First-principles data

| formula | symmetry | method | average QTAIM charge of Sb [e] | average QTAIM charge of S [e] | average QTAIM charge of Br [e] |
|---|---|---|---|---|---|
| Sb3SBr7 | Cm | r2SCAN+rVV10 | 1.38 | -0.80 | -0.48 |